{"formula": "tetragonal Ni2MnCr", "sg": "#139", "xc": "r2SCAN with spin–orbit coupling", "magnetic anisotropy constant [MJ/m³]": -0.019, "magnetic anisotropy energy [meV per magnetic atom]": -0.0028}
{"formula": "tetragonal GaNi14V", "sg": "#123", "xc": "r2SCAN with spin–orbit coupling", "magnetic anisotropy constant [MJ/m³]": 0.53, "magnetic anisotropy energy [meV per magnetic atom]": 0.044, "magnetic anisotropy field [T]": 3.0, "magnetic hardness parameter": 1.83, "bound on the energy product [kJ/m³]": 40}